DFT results

formula & system & method & remark & ¹⁷O QCC (C_Q) [MHz] \\
\hline
amorphous-phase InGaZnO4 & O atom (bonded to 1 In, 1 Ga and 2 Zn; 3.08 Å from the defect) at an O vacancy (charge +2; the missing O was bonded to 2 In and 2 Zn; nearest metals Zn at 2.0 Å, In at 2.2 Å, In at 2.5 Å, Zn at 2.6 Å and Ga at 3.1 Å) & HSE06 on r2SCAN geometries & such values missed their lab check; a learned potential made the glass; includes a lasting rearrangement of the glass & 2.85 \\